Computed values

* Eu3Ta2N6 (No. 139): r²SCAN Eu 5d contribution to N(E_F) in states per eV per Eu atom 0.056, Eu 4f contribution to N(E_F) in states per eV per Eu atom 2.09, Ta 5d contribution to N(E_F) in states per eV per Ta atom 0.055, N 2p contribution to N(E_F) in states per eV per N atom 0.19
* La5Bi (No. 65): r²SCAN La 5d contribution to N(E_F) in states per eV per La atom 1.11, La 4f contribution to N(E_F) in states per eV per La atom 0.13, Bi 6s contribution to N(E_F) in states per eV per Bi atom 0.035, Bi 6p contribution to N(E_F) in states per eV per Bi atom 0.24
* Ca3RhN3 (No. 176): r²SCAN Ca 3d contribution to N(E_F) in states per eV per Ca atom 0.25, Rh 4d contribution to N(E_F) in states per eV per Rh atom 1.08, N 2p contribution to N(E_F) in states per eV per N atom 0.53
* NbAl (P4/mmm): r²SCAN Nb 4d contribution to N(E_F) in states per eV per Nb atom 0.80, Al 3p contribution to N(E_F) in states per eV per Al atom 0.13
* Sc3Zr3RhTe2 (No. 189): r²SCAN Sc 3d contribution to N(E_F) in states per eV per Sc atom 0.76, Zr 4d contribution to N(E_F) in states per eV per Zr atom 0.90, Rh 4d contribution to N(E_F) in states per eV per Rh atom 0.24, Te 5s contribution to N(E_F) in states per eV per Te atom 0.004, Te 5p contribution to N(E_F) in states per eV per Te atom 0.060
* SmPtSn (P-62m): r²SCAN Sm 5d contribution to N(E_F) in states per eV per Sm atom 0.37, Pt 5d contribution to N(E_F) in states per eV per Pt atom 0.14, Sn 5s contribution to N(E_F) in states per eV per Sn atom 0.028, Sn 5p contribution to N(E_F) in states per eV per Sn atom 0.16
* YAuAl3 (No. 62): r²SCAN Y 4d contribution to N(E_F) in states per eV per Y atom 0.64, Au 5d contribution to N(E_F) in states per eV per Au atom 0.050, Al 3p contribution to N(E_F) in states per eV per Al atom 0.16
* La8Au2Ga (No. 12): r²SCAN La 5d contribution to N(E_F) in states per eV per La atom 0.83, La 4f contribution to N(E_F) in states per eV per La atom 0.11, Au 5d contribution to N(E_F) in states per eV per Au atom 0.061, Ga 4s contribution to N(E_F) in states per eV per Ga atom 0.035, Ga 4p contribution to N(E_F) in states per eV per Ga atom 0.41
* La4RhTe3 (P2/c): r²SCAN+rVV10 La 5d contribution to N(E_F) in states per eV per La atom 0.84, La 4f contribution to N(E_F) in states per eV per La atom 0.074, Rh 4d contribution to N(E_F) in states per eV per Rh atom 0.15, Te 5s contribution to N(E_F) in states per eV per Te atom 0.005, Te 5p contribution to N(E_F) in states per eV per Te atom 0.062
* YNiZn4 (No. 187): r²SCAN Y 4d contribution to N(E_F) in states per eV per Y atom 1.12, Ni 3d contribution to N(E_F) in states per eV per Ni atom 0.67, Zn 3d contribution to N(E_F) in states per eV per Zn atom 0.011
* BaSrCuGe3 (No. 69): r²SCAN Ba 5d contribution to N(E_F) in states per eV per Ba atom 0.16, Sr 4d contribution to N(E_F) in states per eV per Sr atom 0.18, Cu 3d contribution to N(E_F) in states per eV per Cu atom 0.044, Ge 4s contribution to N(E_F) in states per eV per Ge atom 0.004, Ge 4p contribution to N(E_F) in states per eV per Ge atom 0.15
* BaCaPd2In2 (No. 164): r²SCAN Ba 5d contribution to N(E_F) in states per eV per Ba atom 0.56, Ca 3d contribution to N(E_F) in states per eV per Ca atom 0.41, Pd 4d contribution to N(E_F) in states per eV per Pd atom 0.19, In 5s contribution to N(E_F) in states per eV per In atom 0.039, In 5p contribution to N(E_F) in states per eV per In atom 1.02